amorphous-phase InGaZnO4, O atom (bonded to 1 In, 1 Ga and 2 Zn; to 2 In and 1 Ga without the defect; 3.56 Å from the defect) at an O vacancy holding one H (charge -1; as H on metal; the missing O was bonded to 1 In and 3 Zn; nearest metals Zn at 1.7 Å, Zn at 1.9 Å, Zn at 2.6 Å, In at 3.1 Å and Ga at 3.3 Å)
functional: HSE06 on r2SCAN geometries
remark: such values missed their lab check; a learned potential made the glass; metals trap two of the electrons, and in HSE06 such forms are almost never as stable as charge +1
nuclear quadrupole coupling constant C_Q of ¹⁷O: -2.84 MHz